Task: estimate the PBE0-D3(BJ) on r2SCAN+rVV10 geometries result for one NO molecule in a-SiCN:H with 21 at.% H (modeled as Si₄₆N₃₂C₂₆H₂₈) (lowest-energy interstitial site of one cell, centre 2.41 Å from the nearest pristine host atom, shortest contact with the host N···H 2.19 Å) (remark: not checked against measurements; the glass is a bond-switching model; the search can miss sites where the gas takes an electron or reacts; for the intact gas, which may also react with the glass).
Answer: incorporation energy relative to the isolated gas species (negative if bound) -0.30 eV

Q: What does LAK on r2SCAN geometries give for an In atom (bonded to 5 O; 3.57 Å from the defect) at an O vacancy holding one H (charge -1; as H on metal; the missing O was bonded to 2 In and 1 Ga; nearest metals Ga at 1.9 Å, In at 2.2 Å, In at 2.5 Å, In at 3.5 Å and In at 3.7 Å) in amorphous In-Ga-Zn oxide (In:Ga:Zn = 3:1:1) (remark: such values missed their lab check, which had only other elements; a learned potential made the glass; it may ionize in a larger cell; metals trap two of the electrons, and in HSE06 such forms are almost never as stable as charge +1)?
A: The ¹¹⁵In C_Q is 198 MHz.

Q: What does r2SCAN-D4/SMD//B3LYP-D4 with no outer waters and a literature proton hydration energy give for the formation of [TeO₂(OH)₄]²⁻(aq) and H⁺(aq) from [TeO(OH)₅]⁻(aq) (remark: the same calculation in ωB97M-V/SMD missed its lab check; the method's mean absolute error on like measurements is 4.0 log units)?
A: The acid dissociation exponent at 25 °C is 15.8.

Task: estimate the ωB97M-V//r2SCAN+rVV10 result for the reaction O-H* + SiMe3(NEt2) → O-SiMe3* + HNEt2 (first ligand exchange) on amorphous SiO2 with 4.1 OH per nm² (1.45 nm² cell) (remark: r2SCAN+rVV10 missed its lab check on barriers; a higher saddle may lie on the way; one patch of a glass that a learned potential made; the reference surface relaxed to a lower form; the saddle covers only a later part of the step).
Answer: Ea (relative to the path's starting point) 0.54 eV, transition state energy with respect to the isolated reactants -0.68 eV, energy barrier of the reverse surface reaction, from adsorbed products 0.93 eV and max(Ej − Ei) over all states i and later states j of the reaction path, including the desorbed state 0.62 eV

Task: estimate the HSE06 result for V_O defect in amorphous In-Ga-Zn oxide, In/Ga/Zn = 1/3/2 (N = 168 atoms, sample 8) (remark: a learned potential made the glass; not checked against measurements; the RPA puts such levels lower in energy).
Answer: defect level +2/0 below EC (positive = below the CBM), with each charge state at its minimum-energy site -0.07 eV

Q: What does r²SCAN give for a P_Al center in monoclinic YAl₃N₄ (Cm) (ordered alloy, Wyckoff position 2a, coordinated by 4 N at an average distance of 1.96 Å)?
A: The phosphorus Bader net charge at a total defect charge of +2 is 3.43 e, the phosphorus Bader net charge at a total defect charge of 0 is 1.96 e, the phosphorus Bader net charge at a total defect charge of -2 is 0.47 e and the phosphorus Bader net charge at a total defect charge of -3 is -0.15 e.

Q: What does r²SCAN give for Ga-site-doped GaN (P63mc, [Cd]/([Cd]+[Ga]) = 2.78%, N_Cd = 1.2×10²¹ cm⁻³) (neutral dopants in a periodic supercell, undoped r2SCAN lattice parameters, without SOC) (remark: not checked against measurements; its carriers are neither clearly free nor bound)?
A: The magnetic moment per dopant atom is 0.92 μB, the site-projected magnetic moment of Cd is 0.05 μB and the local magnetic moment on the neighbors of Cd is 0.40 μB.

Q: What does optB88-vdW on rev-vdW-DF2 geometries give for an ordered monolayer of the sulfonic acid C18H38O3S (R-SO3H → RSO3* + H*, R = octadecyl, H* on a surface anion) on pristine (0001) face of the α polymorph of Al₂O₃ (coverage 3.41 molecules nm⁻², 2 per surface cell) (remark: this kind of calculation missed its lab check; such changes were mostly too negative)?
A: The ΔΦ (vacuum level shift, no band bending) is -0.12 eV.